Computed values

With evGW@r2SCAN, we obtain for CsKTi2O12I2 (C2) (+0.8% biaxial strain in the (001) plane) a computed band gap E_g of 5.62 eV.
Calculations on HfPtTe4 (C2/m) with rSCAN yield a computed band gap E_g of 0.00 eV.
Calculations on Pb4MnSe2Te3 (I4mm) with TPSSh (remark: not the ground state) yield a computed band gap E_g of 0.80 eV.
Calculations on MoPd3 (P63/mmc) with HSE06 yield a computed band gap E_g of 0.00 eV.
Calculations on VPt3 (Pmmn) with HSE06 yield a computed band gap E_g of 0.00 eV.
Calculations on Ta3Os (Pm-3n) (+1.5% axial strain along [110] at fixed cross-section) with MS2 yield a computed band gap E_g of 0.00 eV.
Calculations on Sr3In2O6 (I4/mmm) (+1.5% biaxial strain in the (001) plane, other dimensions held) with PBEsol yield a computed band gap E_g of 0.89 eV.
Calculations on C18H12N4 (P-1) (-1.5% (001) biaxial strain) with non-SCC DFTB+LJ (tight binding) yield a computed band gap E_g of 2.13 eV.
Calculations on antiperovskite Sr3GeO (Pnma) with GW (G₀W₀@r2SCAN) (remark: doubtful: the k-mesh, or the interpolation on it, may be too coarse) yield a computed band gap E_g of 0.92 eV.
Calculations on YGaSe3 (Pnma) with SCAN0 yield a computed band gap E_g of 2.19 eV.
Calculations on Pd2AuBi4 (R-3m) (at p = 3 GPa) with LAK yield a computed band gap E_g of 0.00 eV.
Calculations on Te2O3F2 (P-1) with r2SCANh yield a computed band gap E_g of 4.55 eV.
With PBEsol, we obtain for In3Ga3PSb5 (Pm) (uniaxial strain ε = +0.8% along [001]) a computed band gap E_g of 0.00 eV.
With HSE06, we obtain for Pb3Ge5Se2Te6 (Cm) (+1% axial strain along [100] at fixed cross-section) a computed band gap E_g of 0.74 eV.
Calculations on BaPbHf2O6 (Pmm2) with mBJ yield a computed band gap E_g of 4.67 eV.
With HSE06, we obtain for CaZrSeO6 (P312) (-1.6% (11-20) biaxial strain) a computed band gap E_g of 3.97 eV.